Simulation summary

At the AM05 level, In2Na3Cl5 in C2/m (remark: doubtful) shows a CBM effective mass of 0.73 m0. At the DFT (PBE) level, MgCd2ZnO4 in P3m1 (-1% biaxial strain in the (11-20) plane) shows a CBM effective mass of 0.12 m0. According to r2SCAN+D3(BJ), Li2AgCl3 in Immm (+1.6% biaxial strain in the (100) plane) has a CBM effective mass of 0.47 m0. According to DFT (PBEsol), Zn2HgCdS4 in Cm ((100) in-plane biaxial strain of -3%, no out-of-plane cell relaxation) has a CBM effective mass of 0.12 m0. At the DFT (PBE) level, Y2ScInN4 in I-4m2 shows a CBM effective mass of 0.32 m0. According to DFT (PBEsol), SnSi2O6 in C2 has a CBM effective mass of 0.56 m0. According to DFT (PBE), AlInSb2 in R3m (biaxial ε_∥ = -0.75%, (0001) plane) has a CBM effective mass of 0.04 m0. According to DFT (PBE), cubic trilithium bismuthide (biaxial ε_∥ = +2.4%, (001) plane) (remark: doubtful: the gap is so narrow that the bands may be inverted) has a CBM effective mass of 0.36 m0. At the DFT (PBE) level, ScInGa2O6 in R3 (-1.5% biaxial strain in the (0001) plane) shows a CBM effective mass of 0.31 m0. According to MS2, Mg2SiO4 in Fd-3m has a CBM effective mass of 0.38 m0. According to GLLB-SC, cubic tricesium antimonide in Fm-3m (+2.4% [110] uniaxial strain) has a CBM effective mass of 0.45 m0. At the DFT (PBEsol) level, Zn5Mg3O8 in Pm shows a CBM effective mass of 0.24 m0. At the r2SCAN meta-GGA level, GaInAs2 in P-4m2 (lattice parameters set to InGaP2 values) shows a CBM effective mass of 0.07 m0. At the r2SCAN meta-GGA level, ilmenite sodium metaantimonate (biaxial ε_∥ = -1%, (0001) plane) shows a CBM effective mass of 0.41 m0. At the DFT (PBE) level, Cd2SSe in R3m (+1% biaxial strain in the (0001) plane) shows a CBM effective mass of 0.08 m0. According to LAK, AlSi2TaO8 in I-4m2 has a CBM effective mass of 1.38 m0.